DFT results

1. tetragonal (P4mm) PbTiO3(001) sandwiched between SrO-terminated SrRuO3(001) electrodes under short-circuit conditions, 17 cation planes thick, ending in TiO2, cubic perovskite SrRuO3 strained to fit the film, abrupt single-domain model, with Al in place of all the outermost cations at its top interface, polarized toward the top interface, reached by spontaneous reversal from the opposite polarity, at the interface that the polarization points toward: r²SCAN+rVV10 (remark: not checked against measurements; the film reconstructed here) areal number density of film Al to electrode Sr contacts 26.6 per nm², shortest Al(film)–Sr(electrode) distance 3.29 Å, mean contact distance between the film's aluminum and the electrode's strontium atoms 3.29 Å, areal number density of film Pb to electrode Sr contacts 6.6 per nm², shortest Pb(film)–Sr(electrode) distance 3.48 Å, mean contact distance between the film's lead and the electrode's strontium atoms 3.48 Å
2. a shorted capacitor of tetragonal (P4mm) BaTiO3 (001) between SrO-ended SrRuO3(001) electrodes, 17 cation planes thick, ending in TiO2, cubic perovskite SrRuO3 strained to fit the film, abrupt single-domain model, with Al in place of all the outermost cations at its top interface, polarized toward the top interface, at the interface that the polarization points toward: r²SCAN+rVV10 (remark: not checked against measurements) areal number density of film Al to electrode Sr contacts 25.4 per nm², shortest Al(film)–Sr(electrode) distance 3.29 Å, mean contact distance between the film's aluminum and the electrode's strontium atoms 3.29 Å, areal number density of film Ba to electrode Sr contacts 6.4 per nm², shortest Ba(film)–Sr(electrode) distance 3.57 Å, mean contact distance between the film's barium and the electrode's strontium atoms 3.57 Å